Simulation summary

formula  symmetry  method  remark  result
BiMn₂SbO₆  Pnma, orthorhombic  r2SCAN+U  -  maximum local moment m_max 4.13 Bohr magnetons; saturation magnetisation μ_0M_s 0.00 T; energy of the lowest non-ferromagnetic order relative to the ferromagnetic state -15 meV per magnetic atom
Cu(IO₃)₂  P2₁/m, monoclinic  r2SCAN+U+rVV10  the magnetic order is undecided  maximum local moment m_max 0.74 Bohr magnetons; saturation magnetisation μ_0M_s 0.09 T; energy of the lowest non-ferromagnetic order relative to the ferromagnetic state 0.0 meV per magnetic atom
MnCrF₅  C2/c, monoclinic  r2SCAN+U  the magnetic order is undecided  maximum local moment m_max 4.18 Bohr magnetons; saturation magnetisation μ_0M_s 1.031 T; energy of the lowest non-ferromagnetic order relative to the ferromagnetic state 0.0 meV per magnetic atom
SrLaMgRuO₆  Pc, monoclinic  r2SCAN  -  maximum local moment m_max 1.54 Bohr magnetons; saturation magnetisation μ_0M_s 0.00 T; energy of the lowest non-ferromagnetic order relative to the ferromagnetic state -30 meV per magnetic atom
Tm₃Lu  P6₃/mmc, hexagonal  r2SCAN  4f moments left out  maximum local moment m_max 0.33 Bohr magnetons; saturation magnetisation μ_0M_s 0.23 T; magnitude of the spin polarisation P at the Fermi energy 3 %; energy of the lowest non-ferromagnetic order relative to the ferromagnetic state 8 meV per magnetic atom
MnNi₅  Cmmm, orthorhombic  r2SCAN  -  maximum local moment m_max 3.53 Bohr magnetons; saturation magnetisation μ_0M_s 1.24 T; magnitude of the spin polarisation P at the Fermi energy 50 %; energy of the lowest non-ferromagnetic order relative to the ferromagnetic state 53.7 meV per magnetic atom
TiCo₆Ge₆  P6/mmm, hexagonal  r2SCAN  the magnetic order is undecided  maximum local moment m_max 0.57 Bohr magnetons; saturation magnetisation μ_0M_s 0.00 T; magnitude of the spin polarisation P at the Fermi energy 0.00 %; energy of the lowest non-ferromagnetic order relative to the ferromagnetic state -2 meV per magnetic atom
Co₉S₈  Fm3̄m, cubic  r2SCAN  the magnetic order is undecided  maximum local moment m_max 0.29 Bohr magnetons; saturation magnetisation μ_0M_s 0.00 T; magnitude of the spin polarisation P at the Fermi energy 0.00 %; energy of the lowest non-ferromagnetic order relative to the ferromagnetic state 0.0 meV per magnetic atom
Dy₃Fe₆Ge₅  Immm, orthorhombic  r2SCAN  4f moments left out  maximum local moment m_max 2.73 Bohr magnetons; saturation magnetisation μ_0M_s 0.00 T; magnitude of the spin polarisation P at the Fermi energy 0.00 %; energy of the lowest non-ferromagnetic order relative to the ferromagnetic state -39 meV per magnetic atom
Fe₃Pd₁₃  P4/mmm, tetragonal  r2SCAN  -  maximum local moment m_max 3.57 Bohr magnetons; saturation magnetisation μ_0M_s 0.73 T; magnitude of the spin polarisation P at the Fermi energy 52 %; energy of the lowest non-ferromagnetic order relative to the ferromagnetic state 10 meV per magnetic atom
α-MnMoO₄  C2/m, monoclinic  r2SCANh  -  maximum local moment m_max 4.15 Bohr magnetons; saturation magnetisation μ_0M_s 0.00 T; energy of the lowest non-ferromagnetic order relative to the ferromagnetic state -8 meV per magnetic atom
Ni₇Pd₃  C2/m, monoclinic  r2SCAN  -  maximum local moment m_max 0.93 Bohr magnetons; saturation magnetisation μ_0M_s 0.65 T; magnitude of the spin polarisation P at the Fermi energy 78 %; energy of the lowest non-ferromagnetic order relative to the ferromagnetic state 44 meV per magnetic atom